Simulation summary

According to r2SCAN+rVV10//rev-vdW-DF2, the reaction NiCp2(g) + SiH3CH3(g) → NiSi(s) + 2 CpH(g) + 1/2 C2H4(g) + H2(g) (remark: this method missed its lab check, putting depositions too far uphill) has an electronic energy change of the reaction, ΔE of -0.64 eV, a ΔG at 200 °C with each gas at 1 bar of -1.51 eV, a ΔG at 300 °C with each gas at 1 bar of -1.69 eV and a ΔG at 400 °C with each gas at 1 bar of -1.86 eV. At the r2SCAN+rVV10//rev-vdW-DF2 level, the reaction Ru(EtCp)2(g) + 28 H2O(g) → Ru(s) + 14 CO2(g) + 37 H2(g) (remark: this method missed its lab check, putting depositions too far uphill) shows an electronic energy change of the reaction, ΔE of 16.70 eV, a ΔG at 200 °C with each gas at 1 bar of -1.09 eV, a ΔG at 300 °C with each gas at 1 bar of -3.43 eV and a ΔG at 400 °C with each gas at 1 bar of -5.87 eV. According to r2SCAN+rVV10//rev-vdW-DF2, the reaction Ni(Me-amd)2(g) + 2/3 Si3H8(g) → NiSi2(s) + 2 HMe-amd(g) + 5/3 H2(g) (HMe-amd: N,N'-dimethylacetamidine, Me-amd: N,N'-dimethylacetamidinate) (remark: this method missed its lab check, putting depositions too far uphill) has an electronic energy change of the reaction, ΔE of -2.96 eV, a ΔG at 200 °C with each gas at 1 bar of -3.85 eV, a ΔG at 300 °C with each gas at 1 bar of -4.06 eV and a ΔG at 400 °C with each gas at 1 bar of -4.26 eV. At the rev-vdW-DF2 level, the reaction MoH2Cp2(g) + 6 O3(g) → Mo(s) + 8 CO2(g) + 2 CO(g) + 6 H2(g) (remark: this method missed its lab check, putting depositions too far uphill) shows an electronic energy change of the reaction, ΔE of -41.95 eV, a ΔG at 200 °C with each gas at 1 bar of -48.34 eV, a ΔG at 300 °C with each gas at 1 bar of -49.52 eV and a ΔG at 400 °C with each gas at 1 bar of -50.70 eV. According to RPBE//rev-vdW-DF2, the reaction Ti(N(CH3)2)3Cp(g) + 1/2 [Al(N(CH3)2)3]2(g) + 15/2 H2(g) → TiAl(s) + 3 HN(CH3)2(g) + 3 CH3NCH2(g) + 5 CH4(g) (remark: this method missed its lab check, putting depositions too far uphill) has an electronic energy change of the reaction, ΔE of -2.13 eV, a ΔG at 200 °C with each gas at 1 bar of -3.77 eV, a ΔG at 300 °C with each gas at 1 bar of -4.28 eV and a ΔG at 400 °C with each gas at 1 bar of -4.76 eV. At the r2SCAN+rVV10//rev-vdW-DF2 level, the reaction Ir(acac)3(g) + Al(C2H5)3(g) → IrAl(s) + 3 CH2CCHCCH(g) + 3 C2H4(g) + 6 H2O(g) (acac: acetylacetonate) (remark: this method missed its lab check, putting depositions too far uphill) shows an electronic energy change of the reaction, ΔE of 12.62 eV, a ΔG at 200 °C with each gas at 1 bar of 3.94 eV, a ΔG at 300 °C with each gas at 1 bar of 2.31 eV and a ΔG at 400 °C with each gas at 1 bar of 0.69 eV. According to RPBE//rev-vdW-DF2, the reaction Ir(MeCp)(cod)(g) + 127/8 O2(g) → Ir(s) + 14 CO2(g) + 23/4 H2(g) + 15/4 H2O(g) (cod: 1,5-cyclooctadiene) (remark: this method missed its lab check, putting depositions too far uphill) has an electronic energy change of the reaction, ΔE of -63.54 eV, a ΔG at 200 °C with each gas at 1 bar of -68.05 eV, a ΔG at 300 °C with each gas at 1 bar of -68.85 eV and a ΔG at 400 °C with each gas at 1 bar of -69.68 eV. At the r2SCAN+rVV10//rev-vdW-DF2 level, the reaction 5/3 CuAl2(s) + AlH(CH3)2(g) → 2/3 Al4C3(s) + 5/3 CuAl(s) + 7/2 H2(g) (remark: this method missed its lab check, putting depositions too far uphill) shows an electronic energy change of the reaction, ΔE of -0.70 eV, a ΔG at 200 °C with each gas at 1 bar of -2.04 eV, a ΔG at 300 °C with each gas at 1 bar of -2.22 eV and a ΔG at 400 °C with each gas at 1 bar of -2.40 eV.